Calculated properties

At the transition-state theory on optB88-vdW//r2SCAN+rVV10 level, the reaction [O]* + Mo(CO)6 → [O]Mo(CO)5* + CO at a full inhibitor layer of CF3COOH (bound by CF3COOH → C2OF3* + O* + ½ H2; 3.9 per nm²) on bare molybdenum(110) (lateral cell area 1.54 nm², under 10 Pa of gas) (remark: not checked against measurements; with estimated vibrations) shows a decadic logarithm of the rate coefficient in s⁻¹ for reaction out of the adsorbed state at 250 °C of -10.5. According to transition-state theory on rev-vdW-DF2//r2SCAN+rVV10, the reaction O-[C3H9Si]* + MoOF4 → O-MoOF3* + [C3H9Si]F at a full inhibitor layer of (dimethylamino)trimethylsilane (bound by SiMe3(NMe2) + H* → SiC3H9* + C2H7N; 2.7 per nm²) on amorphous Al2O3 with 7.2 OH per nm² (1.11 nm² cell, gas at 10 Pa) (remark: not checked against measurements; an unconfirmed saddle; one patch of a glass that a learned potential made; the slab has a lower form; with estimated vibrations) has a decadic logarithm of the rate coefficient in s⁻¹ for reaction out of the adsorbed state at 400 °C of 4.7.